{"formula": "rhombohedral Pb5C4Ge", "sg": "#160", "xc": "LDA", "formation energy [eV per atom]": 1.33}
{"formula": "Sr2ZrSnO6", "sg": "I4/m", "case": "-0.8% uniaxial strain along [001]", "xc": "PBEsol", "lattice constant a [Å]": 5.733, "lattice constant c [Å]": 8.192, "density [g/cm³]": 5.934, "mean distance to the nearest neighbour [Å]": 2.163, "shortest distance from Sn to its first shell of neighbours [Å]": 2.040, "longest distance from Sn to its first shell of neighbours [Å]": 2.065}
{"formula": "monoclinic NbSiC2", "sg": "#6", "case": "biaxially strained by +2.4% in the (001) plane", "xc": "PBEsol", "volume [Å³ per atom]": 12.1}
{"formula": "tetragonal ordered MgS0.2Se0.8", "sg": "#119", "xc": "PET-OMAD-S (machine-learned potential)", "elastic constant C44 [GPa]": 19.19, "Poisson's ratio (Hill average)": 0.372, "longitudinal speed of sound in a polycrystal [km/s]": 4.605, "transverse speed of sound in a polycrystal [km/s]": 2.079, "elastic Debye temperature [K]": 237.5}